Simulation summary

Formula	Space group	System	Functional	Remark	Result
MnFe2 intermetallic	No. 63	biaxial ε∥ = -1.2%, (100) plane	hybrid DFT (HSE06)	-	calculated band gap 0.0 eV
Ge3Si11	No. 160	+0.8% axial strain in the [1-100] direction	PET-OMat-S (machine-learned potential)	without LO-TO splitting	highest zone-center phonon 489 cm⁻¹
InGeS3	No. 162	-	r2SCAN+rVV10	-	electron effective mass 0.23 electron masses
BaNa2La intermetallic	No. 123	in the BaCa2La lattice	BLYP	doubtful: it relaxed to a cell whose proportions differ from the given one's by over 8%	density of states within about 0.2 eV of the Fermi level 1.778 states/eV per atom; mean Fermi velocity 2.389 10⁵ m/s
ZrNi2Cu3 intermetallic	No. 191	in the ZrNi2Zn3 lattice	DFT (r2SCAN)	-	mean distance to the nearest neighbour 2.514 Å; mean distance from the Cu site to its 8 nearest neighbours 2.457 Å
copper zirconium nitride CuZr2N	No. 160	-	PET-OMat-S (machine-learned potential)	-	bulk modulus 131 GPa
Hf2MnAu	P4/mmm	on the lattice of Hf2MoAu	hybrid DFT (HSE06)	-	lowest optical phonon at the zone centre (negative if imaginary) 82.97 cm⁻¹
BaIr2Cd intermetallic	No. 166	-	rMS-RPBEl	doubtful	mean Fermi velocity 2.651 10⁵ m/s